DFT results

We ran DFT (PBEsol) on ordered Si0.5Ge0.5 (space group P-3m1) and found that its elastic stiffness coefficient c33 is 181.0 GPa, its elastic stiffness coefficient c44 is 46.47 GPa, its ν_VRH is 0.223, its Vickers hardness (empirical model) is 8.413 GPa, its longitudinal sound velocity vl (polycrystalline) is 6.327 km s⁻¹ and its transverse wave speed cT in a polycrystalline solid is 3.778 km s⁻¹.